Calculations on Sc3Ir3SiP2 [P-62m] with r2SCAN yield an energy relative to the most stable decomposition products of -76 meV atom⁻¹ and a DOS at the Fermi level of 0.35 per eV per atom.